[r2SCAN+rVV10//rev-vdW-DF2] atomic Al adlayer on Ir(100), 1.19 nm² cell (remark: not checked against measurements): mean formation energy per adsorbate (0.8 per nm², against Al(s)) = -2.27 eV, mean formation energy per adsorbate (3.4 per nm², against Al(s)) = -2.21 eV, mean formation energy per adsorbate (5.0 per nm², against Al(s)) = -2.19 eV, mean formation energy per adsorbate (6.7 per nm², against Al(s)) = -2.19 eV, mean formation energy per adsorbate (8.4 per nm², against Al(s)) = -2.00 eV, mean formation energy per adsorbate (10.1 per nm², against Al(s)) = -1.85 eV
[optB88-vdW//rev-vdW-DF2] adsorbed layer of CH on Al-terminated Al3Ta(110), 1.4 nm² cell (remark: not checked against measurements; the surface itself rearranges): mean formation energy per adsorbate (8.6 per nm², against CH4(g) and H2(g)) = 1.59 eV, mean formation energy per adsorbate (9.3 per nm², against CH4(g) and H2(g)) = 1.62 eV, mean formation energy per adsorbate (10.0 per nm², against CH4(g) and H2(g)) = 1.66 eV
[optB88-vdW//rev-vdW-DF2] adlayer of acac on Rh(111), 1.57 nm² cell, acac: acetylacetonate (remark: not checked against measurements; lies above a mixture of thinner and denser layers in rev-vdW-DF2): mean formation energy per adsorbate (3.8 per nm², against CH4(g), H2O(g) and H2(g)) = 4.62 eV
[r2SCAN+rVV10//rev-vdW-DF2] an adlayer of SiCl on Mo(321), 1.11 nm² cell: mean formation energy per adsorbate (7.2 per nm², against SiH4(g), HCl(g) and H2(g)) = -2.69 eV, mean formation energy per adsorbate (9.0 per nm², against SiH4(g), HCl(g) and H2(g)) = -2.41 eV, mean formation energy per adsorbate (9.9 per nm², against SiH4(g), HCl(g) and H2(g)) = -2.25 eV